Calculated properties

Crystal  Space group  Case  Method  Result  observed
GaPO4  Cmmm  -  DFT (r2SCAN)  volumetric mass density 5.31 g/cm3; formation energy ΔE_cp relative to the most competing phases 349 meV/atom; crystal binding energy relative to isolated atoms 4.89 eV per atom  GaPO4 (trigonal, P3121): density 3.567 g/cm³
cubic BaI2  Fm-3m, No. 225  -  DFT (r2SCAN)  bulk modulus 21 GPa  -
rhombohedral Pb2SbI  R-3m, No. 166  -  r2SCAN+rVV10  enthalpy of formation -0.33 eV per atom  -
monoclinic VNbCr2LiO8  Cc, No. 9  -  r2SCAN+U  calculated bandgap energy 1.30 eV  -
B5C2  C2  -  hybrid DFT (HSE06)  calculated bandgap energy 3.92 eV  -
monoclinic TcAlLaO5  C2/c, No. 15  (100) surface plane  DFT (r2SCAN)  ionization energy 4.76 eV  -
monoclinic MoNbScO7  Cm, No. 8  -  DFT (r2SCAN)  enthalpy of formation -2.79 eV per atom  -
Ba2OsC2  I4/mmm  -  DFT (r2SCAN)  volumetric mass density 6.44 g/cm3; formation energy ΔE_cp relative to the most competing phases 654 meV/atom; crystal binding energy relative to isolated atoms 4.92 eV per atom; density of states at the Fermi energy 0.14 per eV per atom  -
Li2Ba2Mn6P4OSe2  I4/mmm  -  DFT (r2SCAN)  G 35 GPa; Young's modulus 89 GPa  -
tetragonal SnZnSb2  P-42c, No. 112  -  G₀W₀@HSE06 with spin-orbit coupling  E_inv (G0W0, negative for inverted bands) 0.15 eV; G0W0 class margin 0.15 eV  -
orthorhombic WIn3O6  Amm2, No. 38  non-spin-polarized  DFT (r2SCAN)  average volume per atom 16.4 Å³ per atom  -
monoclinic MgAl10O46N12  C2/m, No. 12  non-spin-polarized  r2SCAN+rVV10  average volume per atom 11.0 Å³ per atom  -
monoclinic Ir2CuO5  C2/c, No. 15  -  DFT (r2SCAN)  enthalpy of formation -0.70 eV per atom  -
orthorhombic HgNaAs  Pnma, No. 62  (102) surface plane  r2SCAN+rVV10  surface energy 0.51 J/m2  -
orthorhombic ThCrS3  Pnma, No. 62  -  r2SCAN+rVV10  enthalpy of formation -1.77 eV per atom  -
PbCu6O8  Fm-3m  -  r2SCAN+U  calculated bandgap energy 0.94 eV  -
hexagonal ScNi3F15  P63/mcm, No. 193  -  DFT (r2SCAN)  average volume per atom 18.6 Å³ per atom  -
La2CuSiN4  P4mm  -  DFT (r2SCAN)  average volume per atom 13.0 Å³ per atom  -
orthorhombic HfYLaSe5  Pmc21, No. 26  -  r2SCAN+rVV10  average volume per atom 24.6 Å³ per atom  -
cubic Cd4Na3SbS8  P-43m, No. 215  start: HSE06  GW (G₀W₀@HSE06)  calculated bandgap energy 2.25 eV  -
monoclinic Mo4As3  C2/m, No. 12  -  DFT (r2SCAN)  enthalpy of formation -0.16 eV per atom  -
cubic IrLaSi  P213, No. 198  -  derived from VASP (revTPSS) and from the RPA on formation and cohesion (on r2SCAN's orbitals)  absolute difference between the RPA and DFT formation energies 0.00 eV per atom  -
CoIr2S5  P21/m  -  r2SCAN+rVV10  maximum local magnetic moment 1.69 μ_B; magnetic polarization J 0.00 T; unsigned degree of spin polarisation at E_F 0.00 %; min(E_non-FM) − E_FM -150 meV per magnetic atom  -
monoclinic NbSbSe4  P2/m, No. 10  -  r2SCAN+rVV10  volumetric mass density 5.79 g/cm3; crystal binding energy relative to isolated atoms 3.99 eV per atom; density of states at the Fermi energy 0.21 per eV per atom  -